DFT results

amorphous HfO2 on amorphous InGa3Zn2O8, Ga vacancy with added 3 H (charge 0; 2.5 Å into the amorphous InGa3Zn2O8 from the interface; nearest its centre are H at 1.0 Å, O at 1.2 Å and H at 1.4 Å) in a stack / PBEsol on HSE06 geometries (remark: atoms' shifts narrowly missed their lab check; one small model of the interface) / change in initial-state In 3d binding energy caused by the defect at one atom 3.2 Å from its centre -0.06 eV / change in initial-state Zn 2p binding energy caused by the defect at one atom 3.3 Å from its centre 0.05 eV / change in initial-state Ga 2p binding energy caused by the defect at one atom 3.3 Å from its centre -0.30 eV / change in initial-state O 1s binding energy caused by the defect at one atom 3.4 Å from its centre 0.51 eV / change in initial-state Ga 2p binding energy caused by the defect at one atom 3.4 Å from its centre 0.32 eV / change in initial-state Hf 4f binding energy caused by the defect at one atom 3.5 Å from its centre 0.03 eV
bixbyite In$_2$O$_3$(001) capped with amorphous Al$_2$O$_3$, O vacancy with added F (charge +1; 1.4 Å into the amorphous Al2O3 from the interface; nearest its centre are F at 0.0 Å, Al at 1.7 Å and O at 2.5 Å) in a stack / PBEsol on HSE06 geometries (remark: atoms' shifts narrowly missed their lab check; one small model of the interface) / change in initial-state In 3d binding energy caused by the defect at one atom 3.3 Å from its centre 0.31 eV / change in initial-state O 1s binding energy caused by the defect at one atom 3.4 Å from its centre 0.15 eV / change in initial-state O 1s binding energy caused by the defect at one atom 3.5 Å from its centre 0.36 eV